| Formula | Case | Functional | Remark | IR band intensity per simulation cell (electric field along the surface normal) [km/mol] |
|---|---|---|---|---|
| amorphous SiO2 with 4.1 OH/nm² | band of the Si-O stretch of O bonded to Hf and Si (one mode per cell) at the reacting site before the step O-H* + O-HfCl3* → (O)2HfCl2* + HCl (earlier: HfCl4 binds at O-H and loses Cl as HCl), 1.5 nm² surface cell | PBEsol | not checked against measurements; one small patch, and a learned potential made the glass | 300 |